First-principles data

formula; space group; system; functional; remark; result
TiNbMo₂; No. 44; under uniaxial strain of +0.8% in the [100] direction; PBE; -; "density of states within about 0.2 eV of the Fermi energy 0.884 states/eV per atom; mean magnitude of the group velocity on the Fermi surface 4.129 10⁵ m/s; energy relative to the unstrained structure 0.848 meV/atom; axial stress under uniaxial loading (tensile positive) 1.813 GPa"
SrGaAl₂Si; No. 164; -; PBEsol+D3(BJ); -; density of states within about 0.2 eV of the Fermi energy 0.300 states/eV per atom
ScAl₂; No. 227; same cell size and shape as YAl₂; LDA; -; "density of states within about 0.2 eV of the Fermi energy 0.628 states/eV per atom; polycrystalline shear modulus in the Voigt-Reuss-Hill approximation 54.55 GPa; isotropic Young's modulus in the Voigt–Reuss–Hill (VRH) scheme 125.0 GPa; C11 140.8 GPa; C12 17.72 GPa; C44 50.33 GPa"
VSSe; P-6m2; no spin; PBE+D3(BJ); -; "density of states within about 0.2 eV of the Fermi energy 1.022 states/eV per atom; relative energy vs. FM start 33.93 meV per V atom"
Co3Ni4Ag; P2/m; -; optB88-vdW; -; "density of states within about 0.2 eV of the Fermi energy 1.335 states/eV per atom; spin polarization near EF -75.41 %; maximum local spin moment 1.711 Bohr magnetons"
Au3Ag3Sn2; P4mm; at 10 GPa; PBEsol; -; density of states within about 0.2 eV of the Fermi energy 0.270 states/eV per atom
ordered Ta₀.₂₅Nb₀.₇₅N; No. 187; biaxial ε∥ = -0.75%, (0001) plane; PBE; -; "density of states within about 0.2 eV of the Fermi energy 0.089 states/eV per atom; energy relative to the unstrained structure 3.106 meV/atom; ⟨σ∥⟩ (tension positive) -5.784 GPa"
W₂MoGeSi₅; No. 8; -; LAK; -; density of states within about 0.2 eV of the Fermi energy 0.067 states/eV per atom
CoTiF6; Fm-3m; on the lattice of CoZrF6; PBEsol; doubtful: the run may have ended in a false, metastable or unconverged electronic or spin state; density of states within about 0.2 eV of the Fermi energy 0.917 states/eV per atom
CoNiSi₂; No. 31; (001) in-plane biaxial strain of +2%, no out-of-plane cell relaxation; r2SCAN; -; density of states within about 0.2 eV of the Fermi energy 0.325 states/eV per atom
SnCdS2; P4mm; -; PBE+D2; doubtful; density of states within about 0.2 eV of the Fermi energy 0.115 states/eV per atom
CoPtSi2; P21; -3% biaxial strain in the (001) plane, other dimensions held; PBE; -; "density of states within about 0.2 eV of the Fermi energy 0.370 states/eV per atom; ⟨σ∥⟩ (tension positive) -15.18 GPa"
MnSi₂; No. 225; -; LDA; -; "density of states within about 0.2 eV of the Fermi energy 1.076 states/eV per atom; mean magnitude of the group velocity on the Fermi surface 3.458 10⁵ m/s; maximum local spin moment 0.000 Bohr magnetons"
TiNbN₂; No. 187; same cell size and shape as HfNbN₂; PBE; -; "density of states within about 0.2 eV of the Fermi energy 0.536 states/eV per atom; mean magnitude of the group velocity on the Fermi surface 3.141 10⁵ m/s"
AuAgIn₃; No. 5; -; r2SCAN+rVV10; doubtful; density of states within about 0.2 eV of the Fermi energy 0.351 states/eV per atom
Ag₃Cu₂NiSn₂; No. 25; biaxial ε∥ = -0.75%, (001) plane; LDA; -; "density of states within about 0.2 eV of the Fermi energy 0.341 states/eV per atom; energy relative to the unstrained structure 0.772 meV/atom; ⟨σ∥⟩ (tension positive) -1.106 GPa"
PtSSe; C2/m; -; PBE+D3(BJ); doubtful; density of states within about 0.2 eV of the Fermi energy 0.145 states/eV per atom
NbV₂Si₆; No. 21; -; rev-vdW-DF2; -; density of states within about 0.2 eV of the Fermi energy 0.516 states/eV per atom
CuBr₂; No. 12; at a pressure of 3 GPa; LDA; -; "density of states within about 0.2 eV of the Fermi energy 0.925 states/eV per atom; mean magnitude of the group velocity on the Fermi surface 2.883 10⁵ m/s"
Ti₂Mo₂CN; No. 119; biaxial ε∥ = +1.2%, (100) plane; r2SCAN; -; "density of states within about 0.2 eV of the Fermi energy 0.775 states/eV per atom; energy relative to the unstrained structure 3.859 meV/atom; ⟨σ∥⟩ (tension positive) 4.146 GPa"
GeBiInTe₄; No. 119; at a pressure of 2 GPa; PBE; doubtful; density of states within about 0.2 eV of the Fermi energy 0.290 states/eV per atom
LiRuCd₂; No. 225; same cell size and shape as LiRuIn₂; r2SCAN; doubtful; density of states within about 0.2 eV of the Fermi energy 0.550 states/eV per atom
NiCu₃Al₄; No. 47; under uniaxial strain of +3.6% in the [100] direction; PW91; doubtful: the k-mesh, or the interpolation on it, may be too coarse; density of states within about 0.2 eV of the Fermi energy 0.216 states/eV per atom
InAg₃Se₂; No. 47; same cell size and shape as InNa₃Se₂; r2SCAN; doubtful: the k-mesh, or the interpolation on it, may be too coarse; density of states within about 0.2 eV of the Fermi energy 0.259 states/eV per atom